Compound; Space group; Case; Theory; Calculated energy gap [eV]
Ge11C(100) surface; C2; t_film = 8.1 Å; HSE; 0.00
Ir3Al4(0001) surface; R-3m; t_film = 20.2 Å; mBEEF; 0.00